Sr5InAl8 (space group R-3m, No. 166), neutral In antisite on the Sr site (18-fold site), 28-atom cell, μ_i = μ_i(pure element) by MACE-MPA-0 (machine-learned potential) → ΔE_f 1.0 eV
Mg6GaSn (space group P4/mmm, No. 123), neutral Mg vacancy defect (next to 4 Ga and 8 Mg), 32-atom cell, μ_i = μ_i(pure element) by r²SCAN+D3(BJ) → ΔE_f 0.7 eV
Rh3NiAl6 (space group P3m1), neutral Ni-on-Rh antisite (site 2 of 3), 30-atom cell, from the pure elements by PET-OMat-S (machine-learned potential) → ΔE_f 0.6 eV
ScRh6As4 (space group P-6m2), neutral As vacancy (6-fold site), 33-atom cell, from the pure elements by DFT (LDA) (remark: doubtful: it includes the strain energy of another functional's geometry) → ΔE_f 2.7 eV
Ti5Cu3Al2 (space group P3m1, No. 156), neutral Ti vacancy defect (site 2 of 5), 40-atom cell, μ_i = μ_i(pure element) by DFT (r2SCAN) → ΔE_f 1.9 eV
Sr3Ca3As4P2 (space group P-62m), neutral As-on-P antisite, 36-atom cell, from the pure elements by DFT (r2SCAN) → ΔE_f -0.1 eV
In2AlAs2Sb (space group P1), neutral As vacancy (site 3 of 4), 24-atom cell, from the pure elements by DFT (r2SCAN) → ΔE_f 2.4 eV
IrPt2Ni3Al6 (space group P4mm), neutral Ni vacancy (next to 8 Al, 1 Ir and 5 Ni), 48-atom cell, from the pure elements by optB86b-vdW (remark: doubtful: it includes the strain energy of another functional's geometry) → ΔE_f 1.0 eV
SrPt4ZnSb (space group P-1, No. 2), neutral Zn vacancy defect, 42-atom cell, μ_i = μ_i(pure element) by DFT (r2SCAN) → ΔE_f 1.4 eV
Hf3ZrTi2N6 (space group P1), neutral Ti vacancy (site 1 of 2), 36-atom cell, from the pure elements by DFT (PBEsol) → ΔE_f 2.9 eV
zirconium fluoride, neutral F vacancy defect in a sheet, 40-atom simulation cell, Zr-rich chemical potentials by hybrid DFT (HSE06) (remark: doubtful: it includes the strain energy of another functional's geometry) → ΔE_f 1.5 eV
In4Ga2As3Sb3 (space group P1, No. 1), neutral In vacancy defect (site 3 of 4), 36-atom cell, μ_i = μ_i(pure element) by hybrid DFT (HSE06) (remark: doubtful: it includes the strain energy of another functional's geometry) → ΔE_f 3.7 eV